- monoclinic ordered Cs₀.₅Rb₀.₅CN (Pc, #7), superlattice period 2 + 2: mTASK photon energy at which the absorption coefficient reaches 10 μm⁻¹ 8.140 eV, 589 nm reflectivity 3.706 %, n at 589 nm 1.477, k (589 nm) 0.000, n at 193 nm 1.612, k (193 nm) 0.000
- trigonal K₆OSeS (P3m1, #156), superlattice period 1 + 1: GGA-PBEsol photon energy at which the absorption coefficient reaches 10 μm⁻¹ 3.029 eV, 589 nm reflectivity 14.07 %, n at 589 nm 2.190, k (589 nm) 0.132, n at 193 nm 1.210, k (193 nm) 1.274